DFT results

Task: estimate the r²SCAN molecular dynamics result for one impact of a neutral 25 eV Ar atom on F/Si(100)-(2×1) (two F per dimer, one on each atom) (incident along the normal, aimed at a point 0.1 Å from the highest Si atom, on a line that passes 0.59 Å from F 1.5 Å above the top and 0.10 Å from Si at the top, slab at 0 K, depths below the host's highest atom, negative above it) (remark: one trajectory, not a mean).
Answer: PE gain (t = 289 fs) 10.07 eV and PE gain (t = 415 fs) 9.85 eV